Computed values

| crystal | method | electron effective mass [m_e] | expt. |
|---|---|---|---|
| hexagonal BN | rev-vdW-DF2 | 0.52 | - |
| zincblende CuBr | DFT (LDA) | 0.10 | electron mass 0.21 m_e (zinc blende) |